Simulation summary

We ran PET-OMat-S (machine-learned potential) on Ge1 O4 Si1 (C2) (-1.5% strain along the [001] axis, no transverse cell relaxation) and found that its strain energy per atom is 0.931 meV atom⁻¹ and its uniaxial normal stress (compression negative) is -1.190 GPa. When Mg7 Se1 Te6 (R-3m) (+2.4% biaxial (0001) strain at constant perpendicular cell length) is calculated with GGA-PBE, the effective mass of electrons is 0.22 m_0. We ran rSCAN on Cl6 S1 (Im-3m) and found that its electronic density of states near the Fermi level (within about 0.2 eV) is 0.796 states/eV per atom. We ran r2SCAN meta-GGA on Ir1 Pt7 Si8 (Pm) and found that its formation enthalpy is -0.72 eV per atom. When AuCuSn2 (P-3m1) (-2.4% uniaxial strain along [0001]) is calculated with PET-OMAD-S (machine-learned potential), the lowest optical phonon frequency at Γ (imaginary shown as negative) is 76.69 cm^-1. We ran DFT-LDA on SnSi2CGe2 (Imm2) (+1% biaxial strain in the (001) plane) (remark: doubtful: the k-mesh, or the interpolation on it, may be too coarse) and found that its electronic density of states near the Fermi level (within about 0.2 eV) is 0.223 states/eV per atom. We ran GGA-PBE on marcasite FeS2 (Pnnm) (+3% biaxial strain in the (001) plane) and found that its hole effective mass (harmonic mean over directions) is 0.903 m_0, its strain energy per atom is 23.06 meV atom⁻¹ and its average of the two in-plane principal stresses (tension taken as positive) is 8.744 GPa. We ran r2SCAN meta-GGA on Mo2 Ni1 W1 (Cmm2) and found that its computed Eg is 0.00 eV.